DFT results

With DFT-PBEsol, we obtain for the (0001) facet of hexagonal CsLuAu2Sb2 [P6_3/mmc] (another cut) a γ_surf of 0.46 J m⁻². With DFT (r2SCAN), we obtain for the (210) facet of tetragonal Al2V3O8 [P4_32_12] a γ_surf of 1.38 J m⁻². Calculations on the (01-15) surface of NaLaTi2O6 [R32] with DFT (r2SCAN) yield a γ_surf of 1.00 J m⁻². With DFT-PBEsol, we obtain for the (0001) facet of hexagonal Ti3Ga2B4 [P-6m2] a γ_surf of 0.89 J m⁻².